Calculated properties

According to r2SCAN+rVV10, a free-standing (001) film of 6 cation layers cut from polar orthorhombic (Pca21) Hf0.5Zr0.5O2 (polar axis c, Hf and Zr in alternate planes, at -1.5% biaxial strain, bare, faces named by its polarization as cut) (remark: not checked against measurements; the film left that phase as it relaxed, and what it became depends on the search) has a mean cation–anion bond length in cation layer 1 (numbered from the positively polarized face) of 2.051 Å, a mean cation–anion bond length in cation layer 2 (numbered from the positively polarized face) of 2.108 Å, a mean cation–anion bond length in cation layer 3 (numbered from the positively polarized face) of 2.114 Å, a mean cation–anion bond length in cation layer 4 (numbered from the positively polarized face) of 2.114 Å, a mean cation–anion bond length in cation layer 5 (numbered from the positively polarized face) of 2.108 Å and a mean cation–anion bond length in cation layer 6 (numbered from the positively polarized face) of 2.051 Å.

According to r2SCAN+rVV10, a slab model of the orthorhombic Pca21 ZrO2 (010) surface (free-standing, 6 cation layers) (2 × 1 surface unit cell, both faces bare, polar direction [001]) (remark: not checked against measurements) has an avg. bond length (cation layer no. 1 from the surface, top/bottom avg.) of 2.069 Å, an avg. bond length (cation layer no. 2 from the surface, top/bottom avg.) of 2.142 Å and an avg. bond length (cation layer no. 3 from the surface, top/bottom avg.) of 2.145 Å.